Computed values

crystal & symmetry & case & theory & remark & conduction band minimum below the vacuum level [eV] \\
\hline
Li2MgZnN2 & R3m & (11-20) surface, 8.7 Å film & HSE06 & - & 2.43 \\
NaF3 & R-3m & (11-20) surface, 3.7 Å film & HSE06 & - & 5.25 \\
In2Te3 & C2/m, No. 12 & isolated sheet, 2 layers thick & r2SCAN+D3(BJ)-ATM & - & 4.09 \\
MgBe2P2(11-20) surface & P-3m1, No. 164 & 12.7 Å thick layer & PBEsol & - & 3.95 \\
monoclinic LaTaO4(001) surface & P21/c, No. 14 & 7.6 Å thick layer & HSE06 & - & 1.13 \\
YFBr2 & - & I replacing Br in a sheet, 1 in every 18 substituted & r2SCAN & - & 3.54 \\
MgCu2Se2 & - & film with its surfaces parallel to the (11-20) planes, thickness ≈ 8 Å, indices referred to the ordered cell, Te substituted for the outermost Se & PBEsol & - & 3.82 \\
Pb2SnS3 & - & film with its surfaces parallel to the (100) planes, roughly 8 Å in thickness, a {110} face of the cubic parent, outermost lead substituted with mercury & r2SCAN+rVV10 & - & 4.56 \\
NaYTl2Cl6(11-20) surface & R-3, No. 148 & 11.3 Å thick layer & rVV10 & - & 3.43 \\
Sb2SeTe2 & C2/m, No. 12 & isolated sheet, 1-layer slab & LDA & - & 4.50 \\
BiMnSe3 & P21/m & (010) surface, 3.6 Å film & r2SCAN & - & 5.04 \\
BiSb3SeTe5 & Cm, No. 8 & isolated sheet, 2 layers thick & r2SCAN+D3(BJ) & doubtful & 4.19 \\